{"compound": "HfTiS3Se", "space_group": "Pm", "method": "r2SCAN+D3(BJ)", "E_form [eV per atom]": -1.6}
{"compound": "CsLiO2", "space_group": "C2/c", "method": "DFT-PBEsol", "E_form [eV per atom]": -1.2}
{"compound": "Ga2GeSe5", "space_group": "Cmcm", "method": "WC", "remark": "doubtful: it includes the strain energy of another functional's geometry", "E_form [eV per atom]": -0.3}
{"compound": "Co2Pt6Ni", "space_group": "Fmmm", "method": "DFT-r2SCAN", "E_form [eV per atom]": -0.2}
{"compound": "K6GaBAs4", "space_group": "C2", "method": "DFT-r2SCAN", "E_form [eV per atom]": -0.5}
{"compound": "Y9Al3SO2", "space_group": "P-3m1", "method": "DFT-HSE06", "E_form [eV per atom]": -1.2}
{"compound": "Hf2TaCo9", "space_group": "R-3m", "method": "rMS-RPBEl", "remark": "doubtful: it includes the strain energy of another functional's geometry", "E_form [eV per atom]": -0.2}
{"compound": "Cu2MnGeS4", "space_group": "I-42m", "method": "DFT-HSE06", "E_form [eV per atom]": -0.6}